First-principles data

| crystal | symmetry | theory | remark | result |
|---|---|---|---|---|
| Sc<sub>10</sub>CoRu | P-1, No. 2 | HSE | doubtful: the average over energy may be far from the value at the Fermi level itself, and can even change the other way | density of states within about 0.4 eV of the Fermi level 0.606 states/eV per atom |
| Pd<sub>4</sub>Pt<sub>4</sub>Si<sub>3</sub>Ge | I4mm, No. 107 | HISS | - | calculated band gap 0.00 eV |